Relaxed structures from a DFT study of the reaction Si3H8(g) → SiH(SiH3)2* + H* (dissociative adsorption) at two neighbouring atoms of a step's edge (bare Si and bare Si) on otherwise H-covered Si(001)-2×1 with unrebonded SB steps

They can include metastable forms and reference structures, such as a clean host or a free molecule. Learned potentials proposed many of the starting structures, and made any amorphous part.

A slab (H106Si207, net moment 2 μB), relaxed in r2SCAN+rVV10 with the first 128 atoms held:
313
Lattice="15.3748 0 0 0 30.7495 0 0 0 27.5" pbc="T T F"
H 1.922 0.789 6
H 5.766 0.789 6
H 9.609 0.789 6
H 13.453 0.789 6
H 1.922 3.055 6
H 5.766 3.055 6
H 9.609 3.055 6
H 13.453 3.055 6
H 1.922 4.633 6
H 5.766 4.633 6
H 9.609 4.633 6
H 13.453 4.633 6
H 1.922 6.899 6
H 5.766 6.899 6
H 9.609 6.899 6
H 13.453 6.899 6
H 1.922 8.476 6
H 5.766 8.476 6
H 9.609 8.476 6
H 13.453 8.476 6
H 1.922 10.742 6
H 5.766 10.742 6
H 9.609 10.742 6
H 13.453 10.742 6
H 1.922 12.32 6
H 5.766 12.32 6
H 9.609 12.32 6
H 13.453 12.32 6
H 1.922 14.586 6
H 5.766 14.586 6
H 9.609 14.586 6
H 13.453 14.586 6
H 1.922 16.164 6
H 5.766 16.164 6
H 9.609 16.164 6
H 13.453 16.164 6
H 1.922 18.43 6
H 5.766 18.43 6
H 9.609 18.43 6
H 13.453 18.43 6
H 1.922 20.007 6
H 5.766 20.007 6
H 9.609 20.007 6
H 13.453 20.007 6
H 1.922 22.273 6
H 5.766 22.273 6
H 9.609 22.273 6
H 13.453 22.273 6
H 1.922 23.851 6
H 5.766 23.851 6
H 9.609 23.851 6
H 13.453 23.851 6
H 1.922 26.117 6
H 5.766 26.117 6
H 9.609 26.117 6
H 13.453 26.117 6
H 1.922 27.695 6
H 5.766 27.695 6
H 9.609 27.695 6
H 13.453 27.695 6
H 1.922 29.961 6
H 5.766 29.961 6
H 9.609 29.961 6
H 13.453 29.961 6
Si 1.922 1.922 6.968
Si 5.766 1.922 6.968
Si 9.609 1.922 6.968
Si 13.453 1.922 6.968
Si 1.922 5.766 6.968
Si 5.766 5.766 6.968
Si 9.609 5.766 6.968
Si 13.453 5.766 6.968
Si 1.922 9.609 6.968
Si 5.766 9.609 6.968
Si 9.609 9.609 6.968
Si 13.453 9.609 6.968
Si 1.922 13.453 6.968
Si 5.766 13.453 6.968
Si 9.609 13.453 6.968
Si 13.453 13.453 6.968
Si 1.922 17.297 6.968
Si 5.766 17.297 6.968
Si 9.609 17.297 6.968
Si 13.453 17.297 6.968
Si 1.922 21.14 6.968
Si 5.766 21.14 6.968
Si 9.609 21.14 6.968
Si 13.453 21.14 6.968
Si 1.922 24.984 6.968
Si 5.766 24.984 6.968
Si 9.609 24.984 6.968
Si 13.453 24.984 6.968
Si 1.922 28.828 6.968
Si 5.766 28.828 6.968
Si 9.609 28.828 6.968
Si 13.453 28.828 6.968
Si 0 1.922 8.327
Si 3.844 1.922 8.327
Si 7.687 1.922 8.327
Si 11.531 1.922 8.327
Si 0 5.766 8.327
Si 3.844 5.766 8.327
Si 7.687 5.766 8.327
Si 11.531 5.766 8.327
Si 0 9.609 8.327
Si 3.844 9.609 8.327
Si 7.687 9.609 8.327
Si 11.531 9.609 8.327
Si 0 13.453 8.327
Si 3.844 13.453 8.327
Si 7.687 13.453 8.327
Si 11.531 13.453 8.327
Si 0 17.297 8.327
Si 3.844 17.297 8.327
Si 7.687 17.297 8.327
Si 11.531 17.297 8.327
Si 0 21.14 8.327
Si 3.844 21.14 8.327
Si 7.687 21.14 8.327
Si 11.531 21.14 8.327
Si 0 24.984 8.327
Si 3.844 24.984 8.327
Si 7.687 24.984 8.327
Si 11.531 24.984 8.327
Si 0 28.828 8.327
Si 3.844 28.828 8.327
Si 7.687 28.828 8.327
Si 11.531 28.828 8.327
Si 0 0.002 9.624
Si 3.844 0.002 9.624
Si 7.687 0.002 9.624
Si 11.531 0.002 9.624
Si 0 7.686 9.624
Si 3.843 7.686 9.624
Si 7.686 7.685 9.624
Si 11.531 7.686 9.626
Si 0.001 3.843 9.744
Si 3.843 3.844 9.746
Si 7.687 3.843 9.745
Si 11.53 3.843 9.745
Si 3.861 11.514 9.715
Si 7.672 11.514 9.716
Si 11.548 11.514 9.716
Si 15.357 11.514 9.716
Si 3.863 15.372 9.684
Si 7.664 15.37 9.686
Si 11.556 15.37 9.687
Si 15.358 15.372 9.684
Si 3.878 19.218 9.683
Si 7.653 19.218 9.683
Si 11.565 19.217 9.683
Si 15.341 19.218 9.683
Si 3.864 23.065 9.686
Si 7.667 23.065 9.686
Si 11.551 23.065 9.686
Si 15.355 23.065 9.686
Si 3.861 26.923 9.714
Si 7.67 26.923 9.714
Si 11.548 26.923 9.714
Si 15.358 26.923 9.714
Si 1.922 0.021 10.932
Si 5.765 0.006 10.932
Si 9.609 0.02 10.932
Si 13.453 0.005 10.932
Si 1.922 7.667 10.932
Si 5.765 7.68 10.933
Si 9.607 7.665 10.932
Si 13.454 7.681 10.934
Si 1.924 15.33 10.992
Si 9.609 15.326 10.987
Si 1.922 19.218 10.954
Si 9.609 19.216 10.954
Si 1.922 23.109 10.995
Si 9.609 23.108 10.994
Si 13.454 3.841 11.149
Si 1.922 11.444 11.054
Si 9.61 11.441 11.055
Si 5.767 11.515 11.141
Si 13.452 11.514 11.143
Si 5.764 15.385 11.1
Si 13.459 15.384 11.1
Si 5.765 19.217 11.126
Si 13.453 19.216 11.126
Si 5.765 23.051 11.1
Si 13.453 23.05 11.1
Si 5.765 26.919 11.14
Si 13.453 26.918 11.14
Si 1.922 26.994 11.052
Si 9.609 26.993 11.052
Si 1.922 3.843 11.153
Si 5.766 3.844 11.152
Si 9.607 3.841 11.152
Si 1.925 13.387 12.332
Si 9.607 13.377 12.343
Si 1.922 17.287 12.269
Si 9.608 17.279 12.266
Si 9.609 21.149 12.267
Si 1.922 21.15 12.268
Si 1.922 25.054 12.334
Si 9.609 25.054 12.333
Si 1.922 1.831 12.416
Si 5.765 1.825 12.411
Si 9.609 1.83 12.416
Si 13.453 1.824 12.411
Si 1.922 5.856 12.416
Si 5.766 5.862 12.413
Si 9.604 5.853 12.413
Si 13.455 5.858 12.408
Si 1.921 9.487 12.4
Si 5.765 9.501 12.408
Si 9.605 9.486 12.4
Si 13.454 9.501 12.413
Si 1.922 28.949 12.399
Si 5.765 28.934 12.407
Si 9.609 28.949 12.399
Si 13.453 28.934 12.408
Si 5.763 13.475 12.501
Si 13.464 13.474 12.502
Si 5.765 17.291 12.524
Si 13.454 17.291 12.525
Si 5.765 21.142 12.522
Si 13.453 21.142 12.522
Si 5.765 24.956 12.496
Si 13.453 24.955 12.496
Si -0.001 1.21 13.628
Si 3.844 1.21 13.629
Si 7.686 1.209 13.629
Si 11.532 1.21 13.628
Si -0.001 6.474 13.629
Si 3.844 6.477 13.629
Si 7.686 6.479 13.631
Si 11.53 6.466 13.62
Si 0.002 8.886 13.628
Si 3.843 8.889 13.624
Si 7.686 8.893 13.628
Si 11.527 8.874 13.612
Si 0 29.548 13.624
Si 3.843 29.548 13.624
Si 7.688 29.547 13.624
Si 11.531 29.548 13.624
Si 7.757 13.529 13.744
Si 11.464 13.545 13.732
Si 0.082 13.478 13.776
Si 3.771 13.48 13.773
Si 0.112 17.296 13.764
Si 3.733 17.297 13.763
Si 7.799 17.3 13.759
Si 11.417 17.304 13.758
Si 0.111 21.139 13.762
Si 3.733 21.139 13.761
Si 7.798 21.143 13.76
Si 11.42 21.144 13.76
Si 0.071 24.957 13.769
Si 3.773 24.957 13.769
Si 7.758 24.959 13.768
Si 11.46 24.959 13.768
H 0.122 12.257 14.639
H 3.748 12.261 14.642
H 0.087 26.174 14.64
H 3.756 26.174 14.64
H 7.775 26.177 14.637
H 11.443 26.178 14.637
H 3.847 1.738 15.025
H 7.684 1.738 15.025
H 11.534 1.738 15.025
H 15.371 1.738 15.025
H 3.846 5.948 15.025
H 7.685 5.949 15.027
H 11.533 5.945 15.02
H 15.371 5.944 15.025
H 0.015 9.414 15.024
H 3.836 9.418 15.02
H 7.69 9.427 15.022
H 11.512 9.37 15.018
Si 0.718 15.388 15.003
Si 3.129 15.388 15.001
Si 8.404 15.392 15.008
Si 10.81 15.397 15.007
Si 0.718 19.218 14.98
Si 3.126 19.219 14.98
Si 8.406 19.223 14.979
Si 10.811 19.225 14.979
Si 0.716 23.049 14.996
Si 3.127 23.049 14.996
Si 8.404 23.053 14.996
Si 10.814 23.053 14.996
H 0.008 29.018 15.019
H 3.836 29.018 15.019
H 7.695 29.018 15.019
H 11.523 29.018 15.019
H 9.703 11.605 15.422
H 13.277 11.149 15.567
H 0.181 15.406 16.395
H 3.668 15.407 16.392
H 7.85 15.427 16.393
H 11.367 15.43 16.39
H 0.182 19.219 16.374
H 3.663 19.219 16.373
H 7.867 19.22 16.371
H 11.35 19.22 16.371
H 0.18 23.031 16.389
H 3.664 23.031 16.389
H 7.867 23.032 16.388
H 11.351 23.032 16.389
Si 12.622 11.779 16.742
H 12.943 13.23 16.739
Si 10.306 11.411 16.771
H 10.044 10.003 17.182
H 13.203 11.184 17.977
H 9.691 14.23 18.134
H 7.779 12.758 18.175
Si 9.257 12.823 18.317
H 9.624 12.396 19.692
